Crystal & Space group & Theory & DOS near E_F (about ±0.2 eV) [states/eV per atom] & ⟨v_F⟩ [10⁵ m/s] \\
\hline
rhombohedral NaMoO2 (sodium molybdenum oxide) & #166 & r2SCAN meta-GGA & 0.256 & 6.525 \\